First-principles data

According to hybrid DFT (HSE06), a Ge-for-N substitution in GaN (charge 0, spin 1/2, about C1 symmetry, nucleus: Ga with 3 N at 1.91 to 1.93 Å and 1 Ge at 2.33 Å, 2.33 Å from the atom with the most spin) (remark: the isotropic part lacks core polarization) has an isotropic ⁶⁹Ga hyperfine coupling a of 216 MHz and an axial ⁶⁹Ga hyperfine coupling b (A∥ = a + 2b) of 65.3 MHz.